First-principles data

* acetic acid adsorbed on bare amorphous HfO2, coverage 0.84 per nm², intact: r²SCAN+rVV10 (remark: one small patch, and a learned potential made the glass; at best metastable, as a reacted form is lower in r2SCAN+rVV10) min. d(O–Hf), adsorbate O to surface Hf 2.18 Å, d$_{min}$(H···O) of O-H···O hydrogen bonds, adsorbate H to acceptor 1.54 Å, largest O-H bond length change, adsorbed minus free molecule 0.063 Å, largest C-O bond length change, adsorbed minus free molecule -0.046 Å, largest change in C-C bond length on adsorption -0.017 Å